{"compound": "BaZr2O5", "space_group": "Pnma, orthorhombic", "method": "r2SCANh", "electronic permittivity": 3.81, "lowest optical vibration at Γ [cm⁻¹]": 62, "highest vibration at Γ, with the longitudinal shift [cm⁻¹]": 791}
{"compound": "Bi4Te3S3", "space_group": "R3m", "method": "perturbation theory (r2SCAN)", "electronic permittivity, as AMSET was given it": 16.7}
{"compound": "ThHg2", "space_group": "P63/mmc", "system": "(20-23) surface", "method": "r2SCAN+rVV10", "remark": "perhaps lowered by a distortion", "surface energy [J/m2]": 1.30}
{"compound": "Mg5Rh6Ge", "space_group": "Immm", "system": "(101) surface", "method": "r²SCAN", "work function [eV]": 3.99}
{"compound": "Hf4PdAg", "space_group": "P4/mmm", "method": "Ziman's formula (on r2SCAN's electron-phonon coupling, with PBEsol's spin-orbit correction)", "rise of the phonon-limited resistivity with temperature at 300 K in r2SCAN, with any correction for spin-orbit coupling [% per K]": 0.345}
{"compound": "TlTiSbO6", "space_group": "P312, trigonal", "method": "r2SCAN+U+rVV10", "calculated least direct gap [eV]": 2.23}
{"compound": "ZnGeAsP", "space_group": "I2_12_12_1, orthorhombic", "method": "an optimally tuned hybrid (PBE-based)", "tuned share of exact exchange at short range [%]": 24.9, "spread of the Wannier function that it's tuned on [Å²]": 3.40}
{"compound": "TaSbO4", "space_group": "Pnna, orthorhombic", "method": "HSE", "energy of formation [eV/atom]": -2.27}